Formula & Case & Method & Remark & S 2p BE shift referenced to the sulfur-on-oxygen defect with charge 0 [eV] & S 2p BE shift due to initial-state effects, relative to the S-on-O defect at q = 0 [eV] & S 2p XPS shift due to final-state effects (referenced to sulfur substituting for oxygen in the 0 charge state) [eV] \\
\hline
monoclinic gallium oxide & Mg_Ga–S_O, charge +3, on the O site with 3 Ga at 1.84 to 1.94 Å and the Ga site with 6 O at 1.94 to 2.07 Å, atom: S with 2 O at 1.60 to 1.61 Å, 1 Ga at 2.37 Å and 1 Mg at 2.50 Å, part of the defect & r2SCAN ΔSCF & such values missed their lab check, which had only other elements & 5.66 & 5.25 & 0.41 \\